Within DFT (r2SCAN), an SnS-type monolayer of GeS (at +2% strain along the armchair axis with the other axis held, relaxed from a polar start) (remark: not checked against measurements) is found to have a lattice constant along the armchair direction of 4.784 Å, an a_zigzag of 3.535 Å, a thickness between the outermost atomic planes of 2.60 Å, a ferroelectric displacement of the metal atoms in the armchair direction of 0.787 Å, an in-plane component of the 2D polarization of 563 pC/m and an effective charge from the dipole moment per metal atom divided by its polar displacement of 3.8 e.
2D SnTe (monolayer, SnS prototype) (armchair strain: +2%, zigzag axis: fixed, ions relaxed, initial structure: polar) was studied in DFT (r2SCAN) (remark: not checked against measurements), where its lattice constant along the armchair direction equals 4.783 Å, its a_zigzag equals 4.505 Å, its thickness between the outermost atomic planes equals 2.96 Å, its ferroelectric displacement of the metal atoms in the armchair direction equals 0.351 Å, its in-plane component of the 2D polarization equals 301 pC/m and its effective charge from the dipole moment per metal atom divided by its polar displacement equals 5.8 e.